Calculated properties

compound, space group, case, method, remark, result
reaction Ir(MeCp)(chd)* → Ir(cyclo[C(CH2)CHCHCHCH])(chd)* + H* on Ir(111), -, "chd: 1,3-cyclohexadiene", r2SCAN+rVV10//rev-vdW-DF2, this method puts whole depositions too far uphill, reaction energy at infinite separation of the adsorbed species -3.10 eV
clean NiAl(110) slab, -, "Si atom (bonded to H and 3 C) of intact adsorbed SiHMe3, surface coverage 1.08 nm⁻²", r2SCAN ΔSCF on r2SCAN+rVV10 geometries, "its lab check passed, but had no case like this", Si 2p3/2 core-level binding energy relative to E_F (calibrated against one experimental peak) 100.18 eV
Br in place of one Al atom 4.7 Å below the Al-terminated θ-CuAl2(001) surface, -, -, RPBE on rescaled rev-vdW-DF2 geometries, the same calculation in rev-vdW-DF2 missed its lab check on pure metals, ΔE for host + HBr(g) → host with Br replacing one Al + ½ H₂(g) + Al(s) 2.45 eV
monoclinic HfO₂, P2₁/c, "rhodium dopant on a hafnium site (Rh_Hf), global-minimum configuration found for each charge state", r²SCAN, the spin is unsure; the supercell may bias an open shell's anisotropy; not checked against measurements, "lowest principal value of the elastic dipole tensor for q = +1, E_F = E_VBM (positive = expansive) -10.9 eV; middle eigenvalue of the elastic dipole tensor, charge state +1, E_F at the valence band maximum (positive for lattice expansion) -3.1 eV; most positive principal value of the elastic dipole tensor for charge state +1, Fermi level pinned at the VBM (positive for an expansive defect) 0.5 eV"
a-Ga₂O₃ with interstitial Cl, -, "Fermi level at the conduction band edge, relative to ½Cl₂", r²SCAN, a learned potential made the glass; not checked against measurements, "standard deviation of the formation energy over sites, charge state -1 0.32 eV"
reaction Ru(EtCp)(dmpd)* → Ru(EtCp)* + dmpd* on Ru(0001), -, "dmpd: 2,4-dimethylpentadienyl", harmonic transition-state theory on rev-vdW-DF2, "this method missed its lab check on barriers; only an estimate, as no saddle converged", "common logarithm of the rate constant of the back reaction in s⁻¹ per site, at 300 °C and unit coverages -18.9; log10 of the reactive uptake coefficient per gas-surface collision at T = 300 °C 0.0"
bond scission in a free Sc(SiH₃)₃ molecule to form Sc(SiH₃)₂ and SiH₃, -, -, B2GP-PLYP-D3(BJ)//ωB97X-D3(BJ), not checked against measurements, bond dissociation energy (BDE) at 0 K 2.30 eV
"N-doped amorphous In-Zn-O (one N_O, In:Zn = 1:3)", -, "charge +1, as N bonded to an O, with O bonded to Zn at 2.03 Å, Zn at 2.07 Å, and N bonded to Zn at 1.91 Å, Zn at 2.05 Å, In at 2.11 Å", r²SCAN, a learned potential made the glass, O–N bond distance 1.541 Å; highest harmonic LVM wavenumber of the defect in a rigid host 716 cm^-1; Bader charge q_Bader of that O -0.86 e; Bader charge q_Bader of that N -0.88 e